DFT results

Crystal & Space group & Method & Remark & Alloy formation enthalpy from the Cm parent compounds Si$_{2}$GeSn and Si$_{2}$GeC [meV atom⁻¹] \\
\hline
monoclinic C1 Ge2 Si4 Sn1 & No. 8 & revTPSS & doubtful: it includes the strain energy of another functional's geometry & 138.7 \\